Formula & Space group & System & Theory & Remark & Hole capture cross-section σ_p at 300 K via direct multiphonon emission, defect charge q = 0 before capture [cm²] \\
\hline
monoclinic HfO2 & #14 & Cd-for-Hf substitution, total magnetization (μB): 1 for q = +1, 0 for q = 0 & HISS + one-dimensional multiphonon theory with HSE06 coupling & the same atoms are lower as another defect; the carrier changes its orbital on the way; the host also self-traps holes; from an extrapolated curve; near or past the s-wave limit, so it only shows fast capture; such values missed their lab check badly, and real capture can be far faster & 3.6e-14 \\